Simulation summary

formula & space group & system & functional & remark & substitution energy [eV] \\
\hline
tetragonal Al1 Mn1 & P4/mmm, #123 & Zr replacing Mn, substituted fraction x = 1/16 & HSE06 & doubtful & -0.68 \\
tetragonal Ga2 O4 Zn1 & I41/amd, #141 & Ag replacing Ga, substituted fraction x = 1/8 & SevenNet-0+D3(BJ) (machine-learned potential) & - & 6.06 \\
tetragonal Bi1 In2 Mg1 & P4/mmm, #123 & Ge replacing In, substituted fraction x = 1/16 & r²SCAN & doubtful: this method may have relaxed the cell to another structure than the given one & 0.46 \\
monoclinic Ge1 O4 Zr1 & C2/c, #15 & Si replacing Ge, substituted fraction x = 1/4 & SG4 & - & -2.94 \\
triclinic Ba1 Bi1 Cu1 Te3 & P-1, #2 & Pb replacing Bi, substituted fraction x = 1/6 & HSE06 & doubtful: it includes the strain energy of another functional's geometry & 0.03 \\
rhombohedral Cd1 Hg2 Mg1 Te4 & R3m, #160 & Zn replacing Cd, substituted fraction x = 1/4 & MACE-MPA-0 (machine-learned potential) & - & 0.08 \\
orthorhombic I3 In1 Sn1 & Cmcm, #63 & Se replacing I (site 2 of 2), substituted fraction x = 1/18 & HSE06 & - & 0.81 \\
monoclinic P3 Sb1 Sn2 Zn2 & C2, #5 & Se replacing Sb, substituted fraction x = 1/4 & r²SCAN & - & -0.21 \\
hexagonal Au1 Bi1 In4 Ni6 & P-6m2, #187 & Sn replacing In (site 2 of 3), substituted fraction x = 1/12 & r²SCAN & - & 0.02 \\
tetragonal Cu4 Mn1 Te4 & I-42m, #121 & Fe replacing Mn, substituted fraction x = 1/4 & r2SCAN+rVV10 & doubtful: it includes the strain energy of another functional's geometry & 0.89 \\
InGaSe2 & Pmm2 & Cd substituting for Ga (site 2 of 2), 1 in 8 & LDA & doubtful: it includes the strain energy of another functional's geometry & 0.90 \\
hexagonal Hf5 N6 Nb1 & P-6m2, #187 & O replacing N (site 3 of 3), substituted fraction x = 1/24 & SOGGA & doubtful: it includes the strain energy of another functional's geometry & -0.85 \\
monoclinic Ba2 Bi1 Nb1 O6 & C2/c, #15 & Ge replacing Bi, substituted fraction x = 1/4 & PBEsol & - & 0.29 \\
tetragonal La2 Mo1 O6 & I41/acd, #142 & S replacing O (4-fold site), substituted fraction x = 1/24 & LDA & doubtful: it includes the strain energy of another functional's geometry & 4.72 \\
orthorhombic Ga7 In1 P8 & Amm2, #38 & Se replacing P (site 3 of 4), substituted fraction x = 1/16 & PET-OMat-S (machine-learned potential) & - & 0.01 \\
tetragonal As4 Mg1 Sn2 Zn1 & I-4, #82 & S replacing As, substituted fraction x = 1/16 & LDA & doubtful: it includes the strain energy of another functional's geometry & -0.44 \\